Q: What does HSE06-D3(BJ)//r2SCAN+rVV10 give for tricarbonyl(trimethylenemethane)ruthenium adsorbed on a full inhibitor layer of butylphosphonic acid (bound by BuPO3H2 + OH* → PC4H10O3* + H2O; 5.4 per nm²), less one molecule per cell, on amorphous Al2O3 surface bearing 7.2 OH groups per nm² (A = 1.11 nm² per cell) (remark: not checked against measurements; one patch of a glass that a learned potential made; the reference layer relaxed to a lower form; the slab has a lower form)?
A: The adsorption energy of the intact molecule, negative when bound is -0.58 eV.

Q: What does r2SCAN+rVV10 give for MoO2Cl2 adsorbed on a full inhibitor layer of pivalic acid (bound by tBuCOOH → C5H9O* + O* + ½ H2; 2.6 per nm²), less one molecule per cell, on Mo(110) (clean surface) (A = 1.54 nm² per cell) (remark: not checked against measurements)?
A: The adsorption energy of the intact molecule, negative when bound is -4.23 eV.

Q: What does rev-vdW-DF2//r2SCAN+rVV10 give for (cyclopentadienyl)tris(dimethylamido)hafnium adsorbed on a full inhibitor layer of 1,3-dimethylimidazol-2-ylidene (bound by IMe → C5H7N2* + ½ H2; 3.8 per nm²), less one molecule per cell, on bare Ru(0001) (1.57 nm² cell) (remark: not checked against measurements)?
A: The adsorption energy of the intact molecule, negative when bound is -0.95 eV.

Task: estimate the HSE06-D3(BJ)//r2SCAN+rVV10 result for (cyclopentadienyl)tris(dimethylamido)hafnium adsorbed on a full inhibitor layer of butyltrihydroxysilane (bound by Si(nBu)(OH)3 + OH* → SiC4H11O3* + H2O; 4.2 per nm²) on amorphous HfO2 with 6.7 OH per nm² (1.19 nm² cell) (remark: not checked against measurements; one patch of a glass that a learned potential made; the reference layer relaxed to a lower form).
Answer: adsorption energy of the intact molecule, negative when bound -0.77 eV

Q: What does rev-vdW-DF2//r2SCAN+rVV10 give for dicarbonyl(methylcyclopentadienyl)(nitrosyl)molybdenum adsorbed on a full inhibitor layer of acetylacetone (enol) (bound by Hacac → C5H7O2* + ½ H2; 2.7 per nm²) on W(110) (clean surface) (A = 1.48 nm² per cell) (remark: not checked against measurements)?
A: The adsorption energy of the intact molecule, negative when bound is -0.50 eV.

Task: estimate the r2SCAN+rVV10 result for pyridine adsorbed on TiN(111) capped by 1 ML O in the next-layer N positions, with one in three O bearing H (A = 0.93 nm² per cell) (remark: not checked against measurements).
Answer: adsorption energy of the intact molecule, negative when bound -0.82 eV

Task: estimate the rev-vdW-DF2//r2SCAN+rVV10 result for aniline adsorbed on alpha-cristobalite SiO2(101) with 4.9 surface hydroxyls per nm² present as single silanols (A = 1.63 nm² per cell) (remark: not checked against measurements).
Answer: adsorption energy of the intact molecule, negative when bound -0.77 eV

Q: What does rev-vdW-DF2//r2SCAN+rVV10 give for (cyclopentadienyl)tris(dimethylamido)hafnium adsorbed on a full inhibitor layer of benzotriazole (bound by benzotriazole → C6H4N3* + ½ H2; 4.7 per nm²), less one molecule per cell, on bare Cu(111) (1.48 nm² cell) (remark: not checked against measurements)?
A: The adsorption energy of the intact molecule, negative when bound is -0.67 eV.

Task: estimate the r2SCAN+rVV10 result for tricarbonyl(trimethylenemethane)ruthenium adsorbed on a full inhibitor layer of 1,2,4-triazole (bound by triazole + NH2* → C2H2N3* + NH3; 3.4 per nm²), less one molecule per cell, on amorphous Si3N4 with 4.3 NH2 and 4.3 NH per nm² (1.16 nm² cell) (remark: not checked against measurements; one patch of a glass that a learned potential made; the slab has a lower form).
Answer: adsorption energy of the intact molecule, negative when bound -0.81 eV

Task: estimate the optB88-vdW//r2SCAN+rVV10 result for tricarbonyl(1,3-cyclohexadiene)ruthenium adsorbed on Si(100)-(2×1), with one H on each dimer atom (1.18 nm² cell) (remark: not checked against measurements).
Answer: adsorption energy of the intact molecule, negative when bound -0.65 eV